Calculated properties

Compound; Space group; Case; Method; Remark; Lowest optical phonon at the zone centre (negative if imaginary) [cm⁻¹]
CuPt-ordered Ga0.5Al0.5As; -; -; r²SCAN; -; 68.60
tetragonal Li2CoCuO4; I-4m2; -; PET-OMat-S (machine-learned potential); -; 172.0
monoclinic IrCuAs2I2; P2_1/c; -; LDA; -; -48.85
orthorhombic ordered NbW0.5Mo1.5; Cmm2; -; SevenNet-l3i5 (machine-learned potential); -; 40.31
hexagonal lanthanum oxide; P-3m1; -; PBEsol; -; 104.0
MgPbZnS3; Imm2; -; MACE-MPA-0+D3(BJ) (machine-learned potential); -; -123.5
cubic Ni4TiGeO8; F-43m; -; PBEsol; not the ground state; 158.3
Ti2ZnN2; P4mm; -; PET-OMAD-S (machine-learned potential); -; 54.74
cubic ThB6 (thorium hexaboride); Pm-3m; -0.8% equibiaxial strain in (001); r²SCAN; -; 183.9
rhombohedral C5Si9; R3m; -; PET-OMAD-S (machine-learned potential); -; -94.62
Fe2CoNi; Pmma; -; SevenNet-l3i5 (machine-learned potential); -; 49.67
hexagonal ZrNbN2; P-6m2; ε_[11-20] = +4.5%, uniaxial; PBE; -; 131.7